Ca2ZrTiO6 (Fm-3m) by SevenNet-0 (machine-learned potential) → volume per atom 13.0 Å^3/atom
ordered Zr0.5Ti0.5O2 (P21) by MACE-MPA-0 (machine-learned potential) → volume per atom 11.1 Å^3/atom